{"formula": "substitutional Sn at the Ru site of the Σ5 (310)[001] symmetric tilt grain boundary in CsCl-type RuAl", "case": "Ru substitutional site, 0.6 Å off the boundary plane, 1 solute/0.84 nm²", "xc": "r2SCAN meta-GGA", "remark": "not checked against measurements", "energy change on moving the solute from a substitutional site in bulk RuAl to the segregation site [eV]": 0.21}